DFT results

r2SCAN predicts that neutral V_{Cu} in MgCu2SbS4 in I-42m (32-atom simulation cell) has an average DOS within approximately ±0.4 eV of the Fermi level of 0.302 states/eV per atom.

r2SCAN predicts that LiSr3IrO6 in R-3c (remark: doubtful: the cells may differ in a second way, such as a distortion that only some of them made, so their differences needn't come from the stated change) has an average DOS within approximately ±0.4 eV of the Fermi level of 0.311 states/eV per atom and a spin polarization ratio near the Fermi energy of -94.35 %.

BEEF-vdW gives neutral Au_{Pd} in CrPd2Au in P4/mmm (32-atom cell, chemical potentials of the pure elements) (remark: doubtful: it includes the strain energy of another functional's geometry) an E_form of 0.26 eV.

r2SCAN gives W_{Sb} in Y8Sb3Te4S in R-3m (substitution level 1/6) an average DOS within approximately ±0.4 eV of the Fermi level of 0.454 states/eV per atom.

LAK predicts that a (0001)-oriented surface of trimagnesium dibismuthide in R-3c (d_slab = 17.2 Å) has a conduction band minimum below the vacuum level of 4.54 eV.

rev-vdW-DF2 predicts that Zr2PS2 in R-3m has an average DOS within approximately ±0.4 eV of the Fermi level of 0.347 states/eV per atom.

r2SCAN predicts that CsKCd2Sb2 in P-3m1 has an a of 4.851 Å and a lattice parameter c of 11.08 Å.

r²SCAN+SOC gives Y8GeAs3Te4 in R-3m an average DOS within approximately ±0.4 eV of the Fermi level of 0.326 states/eV per atom.